Task: estimate the r2SCAN meta-GGA result for oxygen vacancy defect in an amorphous HfO2 capacitor with top and bottom TiN(111) electrodes and 5.2 more oxygen atoms per nm² (1.6 Å from the outermost atomic plane of the electrode at interface 2, coordinated by 3 Hf and 3 Ti, 8.6×10¹³ cm⁻²) (remark: one site in one model; the oxide holds a little charge at the Fermi level; only its sign was checked against measurements).
Answer: shift of the electron barrier (positive if the effective work function rises) -0.17 eV

Task: estimate the r2SCAN meta-GGA result for O in place of N in a stack of (010) monoclinic ZrO2 between (001) TiN electrodes (electrode surface layer at interface 1, local coordination 5×Ti, areal concentration 9.2×10¹³ cm⁻²) (remark: one site in one model; the oxide holds a little charge at the Fermi level; only its sign was checked against measurements).
Answer: shift of the electron barrier (positive if the effective work function rises) -0.07 eV

Task: estimate the r2SCAN meta-GGA result for an N vacancy in a stack of orthorhombic Hf0.5Zr0.5O2 between TiN(111) electrodes with 5.6 more O per nm² (3.5 angstrom beneath interface no. 1 within the electrode, bonding partners 6 Ti, 6.3×10¹³ per square centimetre) (remark: one site in one model; the oxide holds a little charge at the Fermi level; only its sign was checked against measurements).
Answer: shift of the electron barrier (positive if the effective work function rises) -0.01 eV

Task: estimate the DFT (PBEsol) result for interstitial nitrogen in an amorphous HfO2 stack between TaN(001) electrodes (interface 1, 2.1 Å from the electrode's surface plane, 8.0×10¹³ /cm²) (remark: one site in one model; the oxide holds a little charge at the Fermi level; only its sign was checked against measurements).
Answer: shift of the electron barrier (positive if the effective work function rises) 0.10 eV

Task: estimate the LAK result for a V_O defect in the Ti3AlC(001)–m-HfO2(001)–Ti3AlC(001) sandwich (2.0 Å from the outermost atomic plane of the electrode at interface 1, coordinated by 2 Hf and 1 Ti, 7.5×10¹³ cm⁻²) (remark: one site in one model; only its sign was checked against measurements).
Answer: shift of the electron barrier (positive if the effective work function rises) 0.18 eV

Task: estimate the r2SCAN meta-GGA result for an O vacancy in an Mo(110)–a-Al2O3–Mo(110) sandwich containing 6.2 surplus O atoms per nm² (site in the amorphous Al2O3 film with 3 Al bonds, 3.9 Å from the electrode's outermost plane at interface 2, 8.9×10¹³ cm⁻²) (remark: one site in one model; includes a wider rearrangement of the stack; only its sign was checked against measurements).
Answer: shift of the electron barrier (positive if the effective work function rises) -0.47 eV